| Formula | Symmetry | Case | Functional | Remark | Result |
|---|---|---|---|---|---|
| carbon interstitial (C_i) in the vicinity of the SiO2–4H-SiC(11-20) interface | - | 4H-SiC side of interface 2, 0.7 Å deep, C_1Si_3 in the +2 state, C_1Si_3 in the -2 state | HISS | one site in one model; includes a wider rearrangement of the stack; the defect moves or rebonds away from this site; not converged with the cell's size; the same calculation in HSE06 missed its lab check | effective electron correlation energy, U_eff, of the defect in charge state -1 -0.72 eV |
| short-circuited Mo(110)/ZrO2(001)/Mo(110) capacitor with a polar Pca2_1 film | - | 8 cation planes thick, bcc Mo strained to fit the film, abrupt single-domain model, polarization counted from cubic fluorite, with 1 O added for each outermost cation at its top interface | PBEsol with a finer k-mesh on r²SCAN+rVV10 geometries | not checked against measurements; an energy is sensitive to the k-mesh | energy difference between the two polarisation directions (upward minus downward) -0.30 J/m² |
| clean anatase TiO2(101) | - | N atom (bonded to N and C) of intact adsorbed benzotriazole, adsorption density 0.86 nm⁻² | r²SCAN ΔSCF on r²SCAN+rVV10 geometries | not checked against measurements | core-level N 1s binding-energy shift (relative to N bonded to N and C in gaseous benzotriazole) -0.18 eV; initial-state part of the N 1s shift (relative to N bonded to N and C in gaseous benzotriazole) 1.08 eV; final-state (screening) part of the N 1s shift (relative to N bonded to N and C in gaseous benzotriazole) -1.26 eV |
| aqueous Si-C bond breaking by two HF etchant molecules in the Si(OH)2F-CH3 cluster model of low-k carbon-doped oxide | - | cluster + 3 explicit waters, 1 mol dm⁻³ etchant as a preassociated complex, alternative path no. 2, associative | LC-ωPBE-D3(BJ)/SMD//B3LYP-D4 | this method missed its lab check | Gibbs energy of activation at 25 °C taken as the largest increase from the reactants or any preceding minimum 158.1 kJ mol⁻¹ |
| a-In-Zn-O (cation ratio In:Zn = 1:2) | - | O atom (bonded to 1 In and 3 Zn; 2.89 Å from the defect) at an O vacancy (charge +2; the missing O was bonded to 1 In and 3 Zn; nearest metals Zn at 2.3 Å, In at 2.4 Å, Zn at 2.8 Å, Zn at 2.9 Å and Zn at 3.0 Å) | LAK on r²SCAN geometries | such values missed their lab check; a learned potential made the glass | ¹⁷O quadrupole coupling C_Q (eQV_zz/h) 0.78 MHz |
| CH3OH* → CH2OH* + H* on Ru(10-15) with 1.2 nm⁻² of preadsorbed 1,3-cyclohexadiene | - | 1.69 nm² cell, chd: 1,3-cyclohexadiene | optB88-vdW//rev-vdW-DF2 | the same calculation in rev-vdW-DF2 missed its lab check on clean surfaces' barriers; any barrier to entering the layer is left out | TS energy vs. gas-phase reactant -0.18 eV |
| disilicon dinitride oxide | Cmc2_1, orthorhombic | Sb atom occupying a Si lattice site, net magnetization 1 μB (q = 0), 0 μB (q = -1) | HISS | this method missed its lab check | (0/−1) charge transition level above the VBM 3.86 eV; (0/−1) charge transition level below the CBM 3.57 eV |
| otherwise clean InAs(110) | - | reaction In(CH3)2* → InCH3* + CH3(g) (desorption of a radical) at a surface As atom, 1.57 nm² cell | HSE06-D3(BJ)//r²SCAN+rVV10 | not checked against measurements; includes a rearrangement of the surface | desorption energy, ΔE_des 2.48 eV |
| an O vacancy near the interface of Al2O3 on In-terminated InP(001) | - | 0.7 Å into the amorphous Al2O3 from interface 2, the lower cation-terminated (001) face of InP against Al2O3, at a site bonded to 2 Al + 1 In, Fermi level at the VBM of InP, against O2 molecules | r²SCAN | one site in one model; not checked against measurements | defect formation energy E_f for q = +1 5.24 eV; defect formation energy E_f for q = 0 5.05 eV |
| monoclinic hafnium(IV) oxide | P2_1/c, monoclinic | W atom occupying a Hf lattice site paired with a Sr atom occupying a Hf lattice site, charge -2, spin 1, about C1 symmetry, nucleus: Hf with 7 O at 1.95 to 2.35 Å, 3.43 Å from the atom with the most spin | r²SCAN on HSE06 geometries | hardly checked against measurements for such a metal; the isotropic part lacks core polarization | ¹⁷⁷Hf isotropic hyperfine parameter a_iso 3.71 MHz; dipolar ¹⁷⁷Hf hyperfine coupling constant T (A∥ = a_iso + 2T) 0.46 MHz |
| fluorinated α-Al2O3(0001) with 10.2 F/nm² | - | reaction Al(CH3)* + 2 F* → Al vacancy + AlF2(CH3)(g) at a top Al atom (originally bonded to 3 F and 3 O), with surface reconstruction, 1.37 nm² surface cell | rev-vdW-DF2//r²SCAN+rVV10 | not checked against measurements; a state may be metastable; the surface has many rebuilt forms, and lower ones may exist | ΔE_des of the etch product 3.91 eV |
| gaseous HfO(OH) | - | name: hydroxooxohafnium | binary-encounter-Bethe (BEB) theory on G0W0 levels//ωB97X-D3(BJ) | not checked against measurements | total ionization cross section at an incident electron energy of 50 eV 8.47 Å²; total ionization cross section at an incident electron energy of 70 eV 8.94 Å²; total ionization cross section at an incident electron energy of 100 eV 8.79 Å²; total ionization cross section at an incident electron energy of 200 eV 7.18 Å²; total ionization cross section at an incident electron energy of 500 eV 4.34 Å²; total ionization cross section at an incident electron energy of 1000 eV 2.66 Å² |
| gaseous VH(OEt)3⁻ | - | triplet, anion of: triethoxohydridovanadium | ωB97X-D3(BJ) | - | distance from central V to ligand H 1.716 Å; distance from central V to ligand O 1.869 Å; H–V–O interatomic angle 101 degrees; θ_O-V-O 116 degrees |
| a-In-Ga-O (cation ratio In:Ga = 1:5) | - | O atom (bonded to 1 In and 2 Ga at 1.84 to 2.14 Å), quenched sample no. 8, free of defects | r²SCAN | such values missed their lab check; a learned potential made the glass | ¹⁷O quadrupole coupling C_Q (eQV_zz/h) 5.34 MHz; η_Q 0.67 |
| one N atom on free-standing graphene with a six-atom hole (one ring) whose 6 rim atoms each carry one H | - | at its landing spot on the sheet | rev-vdW-DF2 on r²SCAN+rVV10 geometries | bonds of the sheet break open | net spin moment 1 Bohr magnetons |
| monoclinic zirconium(IV) oxide | - | C atom occupying an O lattice site paired with a C atom occupying an O lattice site, charge -1, spin 1/2, on the O site with 4 Zr at a mean 2.21 Å and the O site with 3 Zr at a mean 2.09 Å, about C1 symmetry, nucleus: Zr with 6 O at 2.11 to 2.21 Å and 1 C at 2.41 Å, 2.95 Å from the atom with the most spin | DD-PBE0 on HSE06 geometries | not checked against measurements; this charge is never the stable one | ⁹¹Zr quadrupole coupling constant C_Q -20.3 MHz |
| TiN(111) with a complete O layer at the next N layer's sites and H on 1/3 of the O | - | reaction O-H* + InMe3 → O-InMe2* + CH4 (first ligand exchange), cell cross-section 0.93 nm² parallel to the surface | r²SCAN+rVV10 | - | transition-state interatomic distance of the H–C bond made in the reaction 1.43 Å; transition-state interatomic distance of the In–O bond made in the reaction 2.21 Å; R(O-H) in the transition-state geometry, bond broken 1.19 Å; R(In-C) in the transition-state geometry, bond broken 2.39 Å; lower bound on the TS imaginary frequency 989 cm⁻¹ |
| aqueous oxidation of the Si-B bond of SiH2(OH)-BH3⁻ (a cluster model of boron-doped silicon) by ClO⁻ | - | one-step oxidation, [etchant] = 1 M, 3 extra explicit H2O | ωB97M-V/SMD//B3LYP-D4 | this method missed its lab check; the change with temperature is unreliable; continuum solvation is poor at so high a charge; only the oxidant's O transfer was searched, and its Cl transfer may be much faster | Gibbs energy of activation at 80 °C taken as the largest increase from the reactants or any preceding minimum 91.8 kJ mol⁻¹; log10 of the per-bond transition state theory rate in s⁻¹ at 80 °C in 1 M etchant -0.7 |
| amorphous indium gallium zinc oxide with an atomic ratio of In:Ga:Zn = 1:3:6 | - | O atom (bonded to 1 Ga and 3 Zn at 1.85 to 2.06 Å), quenched sample no. 8, free of defects | HSE06 on r²SCAN geometries | such values missed their lab check; a learned potential made the glass | ¹⁷O quadrupole coupling C_Q (eQV_zz/h) -3.97 MHz |
| hafnium zirconate | Pc, monoclinic | N atom occupying an O lattice site, O position, neighbour shell 2 Hf + 2 Zr averaging 2.19 Å, spin moment 1 μB at q = 0, 0 μB at q = -1, metastable at q = 0 | HISS | one charge is never the lowest (negative U); the host also self-traps holes; from an extrapolated curve; such barriers missed their lab check, and real ones can be far lower | classical hole-capture energy barrier from the crossing of the configuration-coordinate curves, initial charge -1 0.17 eV |
| the reaction CH3CHCH2* → CH3CCH2* + H* on Al/Cu-terminated η2-CuAl(001) (axes b < c < a) | - | - | r²SCAN+rVV10//rev-vdW-DF2 | the same calculation in rev-vdW-DF2 missed its lab check | barrier height from the adsorbed reactant to the transition state 1.26 eV; TS energy vs. gas-phase reactant 0.01 eV |
| β-Ga2O3 (010), clean surface | - | ligand transfer O* + TiF4 → O-TiF3* + F*, which hands F to a top Ga atom (originally bonded to 3 O), simulation cell with a 1.37 nm² cross-section parallel to the surface | ωB97M-V//r²SCAN+rVV10 | not checked against measurements; the surface is metastable, as it has a lower form | energy of adsorption before the reaction step (negative if bound) -3.09 eV; reaction energy from the separated reactants to the product -3.15 eV |
| dissociation of adsorbed SiH3Cl into adsorbed SiH3 and Cl on the I-covered, Si-terminated Mo3Si(110) surface (5.9 I nm⁻²) | - | 1.35 nm² of surface per periodic cell | rev-vdW-DF2 | this method missed its lab check on clean surfaces' barriers; it binds differently on the clean surface | ΔE_a,app (covered − clean), with gas-phase reference states 2.43 eV |
| Al substituting for Cu at the coincidence interface of Al-terminated θ-CuAl2(001) with Ta-terminated WC-type TaN(0001) | - | one antisite atom per 1.08 nm², matched at 3:15 surface cells, rotated by 15°, TaN strained by 0.1% and -3.7% | r²SCAN | this method missed its lab check; an idealized interface, with no sites tried inside the TaN; the fracture surfaces are metastable; may depend strongly on the coverage; the host has moments that may be an artifact; the conductor would break within itself first | change in work of separation per antisite atom from the Rice–Wang model, antisite on the CuAl2 fracture surface, negative for embrittlement -0.56 eV; change in W_sep per unit area, antisite on the CuAl2 side after fracture -0.08 J/m² |